Calculated properties

isolated Na⁰–Xe⁰ atom pair, lowest-lying electronic state obtained by scalar-relativistic r2SCAN -> ε_HOMO(R = 0.2 Å) -2.93 eV, ε_HOMO(R = 0.25 Å) -3.72 eV, ε_HOMO(R = 0.3 Å) -4.11 eV, ε_HOMO(R = 0.4 Å) -1.81 eV, ε_HOMO(R = 0.45 Å) -1.98 eV, ε_HOMO(R = 0.5 Å) -2.84 eV
an isolated pair of neutral Cl and Pt atoms, lowest electronic state found by scalar-relativistic r2SCAN -> ε_HOMO(R = 1.3 Å) -5.11 eV, ε_HOMO(R = 1.4 Å) -5.13 eV, ε_HOMO(R = 1.5 Å) -5.23 eV, ε_HOMO(R = 1.6 Å) -5.37 eV, ε_HOMO(R = 1.8 Å) -5.70 eV, ε_HOMO(R = 2 Å) -6.00 eV
an isolated pair of neutral F and Cu atoms, lowest electronic state found by scalar-relativistic r2SCAN -> ε_HOMO(R = 0.15 Å) -6.73 eV, ε_HOMO(R = 0.2 Å) -6.13 eV, ε_HOMO(R = 0.25 Å) -5.51 eV, ε_HOMO(R = 0.3 Å) -5.13 eV, ε_HOMO(R = 0.35 Å) -7.70 eV, ε_HOMO(R = 0.4 Å) -7.77 eV
isolated K⁰–Sn⁰ atom pair, lowest-lying electronic state obtained by scalar-relativistic r2SCAN -> ε_HOMO(R = 0.6 Å) -3.00 eV, ε_HOMO(R = 0.7 Å) -3.66 eV, ε_HOMO(R = 0.8 Å) -3.10 eV, ε_HOMO(R = 0.9 Å) -2.50 eV, ε_HOMO(R = 1 Å) -3.36 eV, ε_HOMO(R = 1.1 Å) -3.28 eV
an isolated pair of neutral Cr and Fe atoms, lowest electronic state found by scalar-relativistic r2SCAN -> ε_HOMO(R = 0.2 Å) -3.20 eV, ε_HOMO(R = 0.25 Å) -5.27 eV, ε_HOMO(R = 0.3 Å) -5.79 eV, ε_HOMO(R = 0.35 Å) -6.39 eV, ε_HOMO(R = 0.4 Å) -6.00 eV, ε_HOMO(R = 0.45 Å) -4.40 eV
isolated H⁰–Pd⁰ atom pair, lowest-lying electronic state obtained by scalar-relativistic r2SCAN -> ε_HOMO(R = 1.2 Å) -5.21 eV, ε_HOMO(R = 1.3 Å) -5.27 eV
isolated K⁰–As⁰ atom pair, lowest-lying electronic state obtained by scalar-relativistic r2SCAN -> ε_HOMO(R = 0.5 Å) -3.76 eV, ε_HOMO(R = 0.6 Å) -3.64 eV, ε_HOMO(R = 0.7 Å) -3.34 eV, ε_HOMO(R = 0.8 Å) -3.22 eV, ε_HOMO(R = 0.9 Å) -3.86 eV, ε_HOMO(R = 1 Å) -3.89 eV
an isolated pair of neutral V and W atoms, lowest electronic state found by scalar-relativistic r2SCAN -> ε_HOMO(R = 1.3 Å) -3.34 eV, ε_HOMO(R = 1.4 Å) -3.60 eV, ε_HOMO(R = 1.5 Å) -3.85 eV, ε_HOMO(R = 1.6 Å) -3.52 eV, ε_HOMO(R = 1.8 Å) -4.13 eV, ε_HOMO(R = 2 Å) -3.90 eV
an isolated pair of neutral Ca and Tc atoms, lowest electronic state found by scalar-relativistic r2SCAN -> ε_HOMO(R = 2 Å) -3.66 eV, ε_HOMO(R = 2.2 Å) -3.74 eV
an isolated pair of neutral As and Pd atoms, lowest electronic state found by scalar-relativistic r2SCAN -> ε_HOMO(R = 0.3 Å) -5.23 eV, ε_HOMO(R = 0.35 Å) -1.48 eV, ε_HOMO(R = 0.4 Å) -2.73 eV, ε_HOMO(R = 0.45 Å) -5.89 eV, ε_HOMO(R = 0.5 Å) -5.64 eV, ε_HOMO(R = 0.6 Å) -4.83 eV
isolated Co⁰–Ru⁰ atom pair, lowest-lying electronic state obtained by scalar-relativistic r2SCAN -> ε_HOMO(R = 0.7 Å) -4.40 eV, ε_HOMO(R = 0.8 Å) -4.48 eV, ε_HOMO(R = 0.9 Å) -4.54 eV, ε_HOMO(R = 1 Å) -3.64 eV, ε_HOMO(R = 1.1 Å) -3.56 eV, ε_HOMO(R = 1.2 Å) -3.45 eV
an isolated pair of neutral Zn and Tl atoms, lowest electronic state found by scalar-relativistic r2SCAN -> ε_HOMO(R = 2.4 Å) -3.49 eV, ε_HOMO(R = 2.6 Å) -3.35 eV
isolated Pd⁰–Cd⁰ atom pair, lowest-lying electronic state obtained by scalar-relativistic r2SCAN -> ε_HOMO(R = 0.8 Å) -6.00 eV, ε_HOMO(R = 0.9 Å) -6.39 eV, ε_HOMO(R = 1 Å) -5.61 eV, ε_HOMO(R = 1.1 Å) -5.28 eV, ε_HOMO(R = 1.2 Å) -4.59 eV, ε_HOMO(R = 1.3 Å) -4.29 eV
isolated Y⁰–W⁰ atom pair, lowest-lying electronic state obtained by scalar-relativistic r2SCAN -> ε_HOMO(R = 0.8 Å) -4.75 eV, ε_HOMO(R = 0.9 Å) -5.65 eV, ε_HOMO(R = 1 Å) -4.84 eV, ε_HOMO(R = 1.1 Å) -4.53 eV, ε_HOMO(R = 1.2 Å) -4.37 eV, ε_HOMO(R = 1.3 Å) -4.34 eV
an isolated pair of neutral Na and Mo atoms, lowest electronic state found by scalar-relativistic r2SCAN -> ε_HOMO(R = 1.8 Å) -3.73 eV, ε_HOMO(R = 2 Å) -3.59 eV, ε_HOMO(R = 2.2 Å) -3.52 eV, ε_HOMO(R = 2.4 Å) -3.48 eV, ε_HOMO(R = 2.6 Å) -3.46 eV
isolated Zn⁰–Ir⁰ atom pair, lowest-lying electronic state obtained by scalar-relativistic r2SCAN -> ε_HOMO(R = 1.4 Å) -4.74 eV, ε_HOMO(R = 1.5 Å) -4.38 eV, ε_HOMO(R = 1.6 Å) -4.24 eV, ε_HOMO(R = 1.8 Å) -4.29 eV, ε_HOMO(R = 2 Å) -4.73 eV, ε_HOMO(R = 2.2 Å) -4.92 eV
an isolated pair of neutral Tc and Pt atoms, lowest electronic state found by scalar-relativistic r2SCAN -> ε_HOMO(R = 0.4 Å) -4.02 eV, ε_HOMO(R = 0.45 Å) -3.49 eV, ε_HOMO(R = 0.5 Å) -3.32 eV, ε_HOMO(R = 0.6 Å) -3.46 eV, ε_HOMO(R = 0.7 Å) -4.79 eV, ε_HOMO(R = 0.8 Å) -4.69 eV
isolated Sc⁰–Sn⁰ atom pair, lowest-lying electronic state obtained by scalar-relativistic r2SCAN -> ε_HOMO(R = 0.25 Å) -2.08 eV, ε_HOMO(R = 0.3 Å) -3.51 eV, ε_HOMO(R = 0.35 Å) -4.41 eV, ε_HOMO(R = 0.4 Å) -3.95 eV, ε_HOMO(R = 0.45 Å) -3.61 eV, ε_HOMO(R = 0.5 Å) -3.18 eV
isolated Ne⁰–Ca⁰ atom pair, lowest-lying electronic state obtained by scalar-relativistic r2SCAN -> ε_HOMO(R = 2.6 Å) -3.61 eV, ε_HOMO(R = 2.8 Å) -3.66 eV, ε_HOMO(R = 3 Å) -3.70 eV, ε_HOMO(R = 3.25 Å) -3.74 eV, ε_HOMO(R = 3.5 Å) -3.77 eV
isolated Na⁰–Sr⁰ atom pair, lowest-lying electronic state obtained by scalar-relativistic r2SCAN -> ε_HOMO(R = 0.5 Å) -3.12 eV, ε_HOMO(R = 0.6 Å) -1.72 eV, ε_HOMO(R = 0.7 Å) -2.95 eV, ε_HOMO(R = 0.8 Å) -2.36 eV, ε_HOMO(R = 0.9 Å) -3.71 eV, ε_HOMO(R = 1 Å) -3.16 eV
isolated Ne⁰–Os⁰ atom pair, lowest-lying electronic state obtained by scalar-relativistic r2SCAN -> ε_HOMO(R = 0.25 Å) -5.92 eV, ε_HOMO(R = 0.3 Å) -5.31 eV, ε_HOMO(R = 0.35 Å) -5.30 eV, ε_HOMO(R = 0.4 Å) -5.11 eV, ε_HOMO(R = 0.45 Å) -4.90 eV, ε_HOMO(R = 0.5 Å) -4.52 eV
isolated Cd⁰–Pt⁰ atom pair, lowest-lying electronic state obtained by scalar-relativistic r2SCAN -> ε_HOMO(R = 0.9 Å) -6.72 eV, ε_HOMO(R = 1 Å) -6.30 eV, ε_HOMO(R = 1.1 Å) -5.56 eV, ε_HOMO(R = 1.2 Å) -5.08 eV, ε_HOMO(R = 1.3 Å) -4.88 eV, ε_HOMO(R = 1.4 Å) -4.79 eV
isolated Cd⁰–W⁰ atom pair, lowest-lying electronic state obtained by scalar-relativistic r2SCAN -> ε_HOMO(R = 1.5 Å) -3.78 eV, ε_HOMO(R = 1.6 Å) -3.68 eV, ε_HOMO(R = 1.8 Å) -3.70 eV, ε_HOMO(R = 2 Å) -3.99 eV, ε_HOMO(R = 2.2 Å) -4.14 eV, ε_HOMO(R = 2.4 Å) -4.22 eV
isolated Mg⁰–Ag⁰ atom pair, lowest-lying electronic state obtained by scalar-relativistic r2SCAN -> ε_HOMO(R = 1.8 Å) -3.76 eV, ε_HOMO(R = 2 Å) -3.84 eV, ε_HOMO(R = 2.2 Å) -3.91 eV, ε_HOMO(R = 2.4 Å) -3.98 eV